ordered Mg$_{0.5}$Cd$_{0.5}$Te$_{0.25}$Se$_{0.75}$ [Cm]
functional: DFT-HSE06
formation energy: -1.01 eV/atom

Mn$_2$Ir$_4$TlAl [P4/mmm]
functional: rVV10
remark: not the ground state
bulk elastic modulus: 189 GPa

C$_8$H$_{12}$N$_4$ [P-1], at p = 2 GPa
functional: vdW-DF-cx
computed lowest direct band-gap energy E$_{dir}$: 2.948 eV

Sn$_2$Te$_3$ [R-3m], (0001) biaxial strain, ε$_∥$ = +3.6%, ε$_⊥$ = 0
functional: r2SCAN+rVV10
computed electronic band gap: 0.00 eV